Formula  Space group  System  Functional  Result
WMo2Te4Se2  P3m1  -  r²SCAN+rVV10  electron effective mass 0.69 electron masses
hexagonal Sc7Pd3  P63mc  -  r²SCAN  nearest neighbours (Sc–Pd) 2.68 Å
monoclinic AlTaO4  P21/c  -  r²SCAN  electrons per atom (filled shells, Al 3p) 0.6; band centre from the valence band top (filled shells, Al 3p) -4.23 eV; electrons per atom (filled shells, Ta 5d) 2.3; band centre from the valence band top (filled shells, Ta 5d) -4.52 eV; electrons per atom (filled shells, O 2p) 5.0; band centre from the valence band top (filled shells, O 2p) -3.01 eV
tetragonal Zr3Pt4Sb4  I-42m  -  r²SCAN shifted to the HSE06 gap  refractive index at long wavelengths 3.86; electronic permittivity 14.9; refractive index at 589 nm 5.36; birefringence at long wavelengths 0.051; birefringence at 589 nm 0.111; onset of direct absorption at 1 per μm 1.99 eV
triclinic C3H19NNa2O12P2  P-1  -  r²SCAN+rVV10  bulk modulus 36 GPa
tetragonal Sc2ZrAl  P4/mmm  -  r²SCAN  volume 21.7 Å³ per atom
monoclinic SnSb3Se6  P21/m  -  r²SCAN+rVV10  states at the Fermi level 0.31 per eV per atom
AgPdS4  P2/c  -  r²SCAN  electrons per atom (filled shells, Ag 4d) 9.8; band centre from the Fermi level (filled shells, Ag 4d) -3.75 eV; electrons per atom (filled shells, Pd 4d) 9.0; band centre from the Fermi level (filled shells, Pd 4d) -2.86 eV; electrons per atom (filled shells, S 3p) 4.3; band centre from the Fermi level (filled shells, S 3p) -3.82 eV
rhombohedral K2AgPu3O12  R-3m  -  r²SCAN+U  theoretical least direct gap 1.40 eV; theoretical band gap with spin-orbit coupling 0.88 eV
trigonal Ca3Mg2Cu2P4  P-3m1  -  r²SCAN shifted to the HSE06 gap  refractive index at long wavelengths 2.97; electronic permittivity 8.80; refractive index at 589 nm 3.56; birefringence at long wavelengths 0.147; birefringence at 589 nm 0.374; onset of direct absorption at 1 per μm 2.03 eV
orthorhombic Ca2ZrSe4  Pbam  -  r²SCAN+rVV10  hole mass (along b) 0.65 m_e; hole mass (along c) 0.68 m_e; hole mass (along a) 1.4 m_e
tetragonal ScNi2Ir  P4/mmm  193Ir Mössbauer effect  r²SCAN  isomer shift against Ir metal (Ir) 1.13 mm/s